Computed values

When Ge1 Nb2 O6 (space group Cc, No. 9) is calculated with r2SCAN, the ρ$_{calc}$ is 5.13 g cm⁻³, the energy above the lowest-energy combination of other phases is 16 meV/atom and the cohesive energy of the solid is 6.26 eV/atom.
When Cd7 Hg8 O16 Pd1 (space group P2$_{1}$/c, No. 14) (no spin) is calculated with HSE06, the ρ$_{calc}$ is 8.66 g cm⁻³.
We ran r2SCAN on La2 Ni2 Se1 (space group P6$_{3}$/mmc, No. 194) and found that its ρ$_{calc}$ is 6.79 g cm⁻³, its energy above the lowest-energy combination of other phases is 13 meV/atom, its cohesive energy of the solid is 4.99 eV/atom and its total density of states (TDOS) at E$_{F}$ is 0.87 per eV per atom.
When Al3 La1 Te6 (space group I422, No. 97) is calculated with r2SCAN, the ρ$_{calc}$ is 4.82 g cm⁻³, the energy above the lowest-energy combination of other phases is 19 meV/atom and the cohesive energy of the solid is 3.71 eV/atom.
We ran r2SCAN on Al1 Mg1 Na1 Te4 Zn1 (space group I$\bar{4}$, No. 82) and found that its ρ$_{calc}$ is 4.14 g cm⁻³, its energy above the lowest-energy combination of other phases is 46 meV/atom and its cohesive energy of the solid is 2.90 eV/atom.
When O7 Pb1 V2 (space group Pa$\bar{3}$, No. 205) is calculated with r2SCAN+U, the ρ$_{calc}$ is 3.88 g cm⁻³.
When Al2 Ca3 O12 Si1 Sn2 (space group I4$_{1}$22, No. 98) (no spin) is calculated with r2SCAN, the ρ$_{calc}$ is 4.44 g cm⁻³ and the cohesive energy of the solid is 5.87 eV/atom.
We ran r2SCAN+U on Mo1 O3 (space group P2/c, No. 13) and found that its ρ$_{calc}$ is 4.42 g cm⁻³ and its energy above the lowest-energy combination of other phases is -37 meV/atom. As measured, Mo1 O3 (molybdite, Pnma) has a density of 4.71 g/cm³ (299 K, X-ray density).
We ran r2SCAN on CuAu-ordered CuInS$_{2}$ (space group P$\bar{4}$m2, No. 115) and found that its ρ$_{calc}$ is 4.74 g cm⁻³, its energy above the lowest-energy combination of other phases is -42 meV/atom and its cohesive energy of the solid is 3.69 eV/atom. In the lab, CuInS2 (chalcopyrite, I-42d) shows a density of 4.71 g/cm³.
We ran PBEsol on NaPt2Al4 (space group R-3m) and found that its ρ$_{calc}$ is 7.03 g cm⁻³, its energy above the lowest-energy combination of other phases is 95 meV/atom and its total density of states (TDOS) at E$_{F}$ is 0.35 per eV per atom.
When VWHg (space group P4/nmm) is calculated with r2SCAN, the ρ$_{calc}$ is 14.12 g cm⁻³, the cohesive energy of the solid is 4.23 eV/atom and the total density of states (TDOS) at E$_{F}$ is 0.342 per eV per atom.
We ran r2SCAN on Al1 As2 O6 (space group P6$_{3}$, No. 173) and found that its ρ$_{calc}$ is 4.04 g cm⁻³, its energy above the lowest-energy combination of other phases is -2 meV/atom and its cohesive energy of the solid is 4.80 eV/atom.
When Mo1 Na2 O4 (space group P$\bar{1}$, No. 2) is calculated with r2SCAN, the ρ$_{calc}$ is 2.86 g cm⁻³, the energy above the lowest-energy combination of other phases is 43 meV/atom and the cohesive energy of the solid is 4.93 eV/atom. Measurements on Mo1 Na2 O4 (cubic, H1_1 type, Fd-3m) find a density of 3.6 g/cm³.
We ran r2SCAN on Er3 Si4 Zn4 (space group P$\bar{6}$m2, No. 187) and found that its ρ$_{calc}$ is 7.06 g cm⁻³ and its total density of states (TDOS) at E$_{F}$ is 0.299 per eV per atom.
When Co7IrAs16O48 (space group C2/m) is calculated with r2SCAN+U, the ρ$_{calc}$ is 5.93 g cm⁻³ and the energy above the lowest-energy combination of other phases is 30 meV/atom.
We ran r2SCAN on ordered PtGe$_{0.5}$Si$_{0.5}$ (space group P2$_{1}$/m, No. 11) and found that its ρ$_{calc}$ is 12.92 g cm⁻³, its energy above the lowest-energy combination of other phases is 9 meV/atom, its cohesive energy of the solid is 5.56 eV/atom and its total density of states (TDOS) at E$_{F}$ is 0.23 per eV per atom.
We ran r2SCAN on Ba4 H6 Lu3 Na1 O6 (space group R$\bar{3}$, No. 148) and found that its ρ$_{calc}$ is 6.21 g cm⁻³, its energy above the lowest-energy combination of other phases is 9 meV/atom and its cohesive energy of the solid is 4.81 eV/atom.
We ran r2SCAN on BaIr2O6 (space group R3) and found that its ρ$_{calc}$ is 7.37 g cm⁻³, its energy above the lowest-energy combination of other phases is 44 meV/atom, its cohesive energy of the solid is 5.09 eV/atom and its total density of states (TDOS) at E$_{F}$ is 0.29 per eV per atom.
We ran r2SCAN on Sc1 Se6 Tl1 Zr2 (space group P$\bar{3}$1m, No. 162) and found that its ρ$_{calc}$ is 4.86 g cm⁻³, its energy above the lowest-energy combination of other phases is 6 meV/atom and its cohesive energy of the solid is 4.79 eV/atom.
We ran r2SCAN+rVV10 on B3 Ba1 C1 K2 N2 (space group C2, No. 5) and found that its ρ$_{calc}$ is 2.11 g cm⁻³, its energy above the lowest-energy combination of other phases is 70 meV/atom, its cohesive energy of the solid is 5.16 eV/atom and its total density of states (TDOS) at E$_{F}$ is 0.16 per eV per atom.
When Sr1 Te2 (space group I4/mcm, No. 140) is calculated with r2SCAN+rVV10, the ρ$_{calc}$ is 5.51 g cm⁻³, the energy above the lowest-energy combination of other phases is 13 meV/atom and the cohesive energy of the solid is 3.66 eV/atom.
We ran r2SCAN+rVV10 on Al1 Ga2 N3 (space group Imm2, No. 44) and found that its ρ$_{calc}$ is 5.25 g cm⁻³, its energy above the lowest-energy combination of other phases is 12 meV/atom and its cohesive energy of the solid is 5.05 eV/atom.
We ran r2SCAN on Cs3 Hg1 In1 S3 Te1 (space group P2$_{1}$/c, No. 14) and found that its ρ$_{calc}$ is 4.52 g cm⁻³, its energy above the lowest-energy combination of other phases is 28 meV/atom and its cohesive energy of the solid is 2.84 eV/atom.
When I12 Na1 Ru1 Sc6 (space group R3, No. 146) is calculated with r2SCAN+rVV10, the ρ$_{calc}$ is 4.46 g cm⁻³, the energy above the lowest-energy combination of other phases is 46 meV/atom and the cohesive energy of the solid is 3.78 eV/atom.